According to PBEsol+DMFT, CdFeSn (P4/nmm, No. 129) has a largest persistent d-electron local moment in the paramagnet of 1.893 μB, a max. d-shell μ<sub>inst</sub> of 2.341 μB and an effective mass enhancement of 4.208.
At the r2SCAN meta-GGA level, Zr<sub>2</sub>N (P-3m1, No. 164) shows a volume per atom of 16.4 Å3/atom.
According to r²SCAN+rVV10, WPt3 (P63/mmc) (remark: doubtful) has an electronic density of states near the Fermi level (within about 0.2 eV) of 0.546 states/eV per atom.
At the DFT (PBEsol) level, CsNa<sub>2</sub>CuS<sub>2</sub> (I4/mmm, No. 139) shows a volume per atom of 27.3 Å3/atom.